Calculations on cubic Si(110) on rhombohedral AlF3(10-14) with r2SCAN+rVV10 yield a work of separation (WoS) of 0.909 J/m², a shortest interatomic distance across the interface of 1.73 Å and a potential step due to the interface dipole of -2.20 eV. With r2SCAN+rVV10, we obtain for trigonal SiTe2(01-11) on cubic PbS(100) (remark: this method failed a lab check: work of separation) a work of separation (WoS) of 0.241 J/m². Calculations on rhombohedral GaGeTe(0001) on cubic InP(111)A, fit 2 with r2SCAN+rVV10 yield a work of separation (WoS) of 0.378 J/m², a shortest interatomic distance across the interface of 3.23 Å and a potential step due to the interface dipole of -0.422 eV. Calculations on cubic Al(111) on orthorhombic Ga(001) with r2SCAN+rVV10 yield a work of separation (WoS) of 1.44 J/m², a shortest interatomic distance across the interface of 2.55 Å and a work function of Al minus that of Ga of -0.0271 eV.